Formula	Space group	System	Theory	Density of states within about 0.2 eV of the Fermi energy [states/eV per atom]
Ti6CrSb2	Amm2	-2% uniaxial strain along [001]	WC	1.018